Computed values

Formula  Symmetry  Case  Theory  Remark  Result
boron nitride  F-43m  knocked-on nitrogen atom, T = 0 K, N = 184 atoms, CN = 4 (B), PKA direction [0.17 -1 0.01], 48° off the PKA→B bond vector, impact parameter b = 0.6 Å to N 3.6 Å ahead  r2SCAN molecular dynamics  -  greatest kinetic energy of any other atom (after a recoil of 11.9 eV) 1.0 eV; greatest kinetic energy of any other atom (after a recoil of 17.2 eV) 1.1 eV; greatest kinetic energy of any other atom (after a recoil of 20.6 eV) 2.4 eV; greatest kinetic energy of any other atom (after a recoil of 24.8 eV) 2.0 eV; greatest kinetic energy of any other atom (after a recoil of 27.1 eV) 1.6 eV; greatest kinetic energy of any other atom (after a recoil of 29.7 eV) 1.1 eV
Li+Si co-substituted rocksalt GaN (cation-site fractions: 4.17% Li, 8.33% Si)  -  zero stress, one Ga42Si4Li2N48 special quasirandom structure (SQS)  r2SCAN+rVV10  -  effective coordination number of N 5.7; mean bond length of N 2.076 Å
amorphous Ga-Zn oxide (Ga:Zn = 1:5)  -  Zn atom (bonded to 3 O; 3.91 Å from the defect) at an O vacancy holding one H (charge -1; as H on metal; the missing O was bonded to 4 Zn; nearest metals Zn at 1.6 Å, Zn at 1.8 Å, Zn at 1.8 Å, Zn at 2.5 Å and Zn at 3.4 Å)  HSE06 on r2SCAN geometries  such values missed their lab check; a learned potential made the glass; metals trap two of the electrons, and in HSE06 such forms are almost never as stable as charge +1  quadrupole coupling C_Q of ⁶⁷Zn 50.3 MHz
carbon  Fd-3m  substitutional magnesium impurity adjacent to a substitutional sulfur impurity, charge-state-specific ground-state geometry  HSE06  -  lowest principal value of the elastic dipole (positive if it expands the crystal) (charge +1, Fermi level at the valence band top) 16.8 eV; middle principal value of the elastic dipole (positive if it expands the crystal) (charge +1, Fermi level at the valence band top) 58.8 eV; highest principal value of the elastic dipole (positive if it expands the crystal) (charge +1, Fermi level at the valence band top) 58.8 eV
a free-standing (110) film of 4 cation layers cut from rutile (P42/mnm) SnO2  -  2×1 cell, with 4 HF taken up on each face per 43 Å² cell  r2SCAN+rVV10  not checked against measurements  effective coordination number in cation layer 1 (counted from the surface, mean of both faces) 6.0; effective coordination number in cation layer 2 (counted from the surface, mean of both faces) 6.0
cuprite (copper(I) oxide)  -  vacancy on the oxygen sublattice adjacent to a hydrogen interstitial defect, charge +1, atom: O with 4 Cu at 1.84 to 1.85 Å, 3.6 Å from the defect  PBEsol ΔSCF on r2SCAN geometries  such values missed their lab check; the H fills the vacancy  core-level O 1s binding-energy shift (relative to the perfect crystal) 0.46 eV
WC-type tantalum nitride  -  migration of the Re_{Ta}–V_{Ta} pair, path: the lowest for long-range travel within one plane  PBEsol  a rival form or path lies close; not checked against measurements  lowest principal value of the saddle's elastic dipole less the ground state's orientation average (positive if it expands the crystal) 7.0 eV; middle principal value of the saddle's elastic dipole less the ground state's orientation average (positive if it expands the crystal) 9.7 eV; highest principal value of the saddle's elastic dipole less the ground state's orientation average (positive if it expands the crystal) 20.7 eV
α-cristobalite SiO2(101) with 4.9 single silanols per nm²  -  reaction O-Mo(NtBu)2(NMe2)* + H2O → O-Mo(NtBu)(NHtBu)(NMe2)(OH)* (addition across a double bond; following O-H* + Mo(NtBu)2(NMe2)2 → O-Mo(NtBu)2(NMe2)* + HNMe2; the grafted Mo is bonded to one O of the surface), 1.63 nm² cell  r2SCAN+rVV10  -  zero-point correction to the activation barrier (from the adsorbed state) -0.11 eV; zero-point correction to the transition-state energy (relative to the separated reactants) 0.01 eV; zero-point correction to the adsorption energy before reaction 0.12 eV
amorphous In-Ga-Zn oxide (In:Ga:Zn = 2:1:2)  -  O atom (bonded to 3 In and 1 Ga at 2.04 to 2.29 Å), defect-free, quenched sample 7  r2SCAN with semicore states  such values missed their lab check; a learned potential made the glass  quadrupole coupling C_Q of ¹⁷O -2.85 MHz
gas-phase dissociation NiH(iPr-amd) → NiH + iPr-amd  -  iPr-amd: N,N'-diisopropylacetamidinato  r2SCAN-D4//ωB97X-D3(BJ)  not checked against measurements  bond dissociation energy at 0 K 3.23 eV
Sr adatom on a free-standing 1T-HfSe2 monolayer with a nearest-neighbour Se divacancy across the layer, one vacancy in the top and one in the bottom face  -  at its most stable site  r2SCAN+rVV10  the spin state depends on the k-mesh  Hirshfeld moment of Sr 0.01 μB; net spin moment 2 μB
Si vacancy near the SiO2/relaxed Si0.25Ge0.75(001) interface  -  1.0 Å into the Si0.25Ge0.75 from interface 1, at a site bonded to 1 Ge + 1 O + 2 Si  HSE06  one site in one model; one charge is only metastable; a nearby site is lower; a lower state of another sort isn't counted; includes a wider rearrangement of the stack; its rebonding leaves an atom further out short of a bond; this method missed its lab check  transition level above valence band of Si0.25Ge0.75 (+1/0) -0.37 eV; transition level below conduction band of Si0.25Ge0.75 (+1/0) 1.20 eV; transition level above valence band of amorphous SiO2 (+1/0) 3.99 eV; transition level below conduction band of amorphous SiO2 (+1/0) 3.48 eV